First-principles data

With HISS, we obtain for Vac_Zr^0 in ScZrP2 in No. 166 (52-atom simulation cell) a mean density of states in a window of roughly ±0.4 eV centred on EF of 0.230 states/eV per atom.
Calculations on Ir_Co (site 4 of 5) in Co5Pt7 in No. 8 (1 of 15 replaced) with DFT (PBEsol) yield a mean density of states in a window of roughly ±0.4 eV centred on EF of 1.143 states/eV per atom, a degree of spin polarisation around EF of -34.19 %, a M_tot per cell of 31.39 Bohr magnetons and a maximum local spin moment of 1.918 Bohr magnetons.
With r2SCAN meta-GGA, we obtain for Mn substituting for Co (site 2 of 3) in CoFe in P-3m1 (1 in 18) a mean density of states in a window of roughly ±0.4 eV centred on EF of 0.422 states/eV per atom, a degree of spin polarisation around EF of -42.45 %, a M_tot per cell of 85.81 Bohr magnetons and a maximum local spin moment of 3.366 Bohr magnetons.
With OFR2, we obtain for Cu3Ru3Ir2 in No. 164 a mean density of states in a window of roughly ±0.4 eV centred on EF of 0.843 states/eV per atom.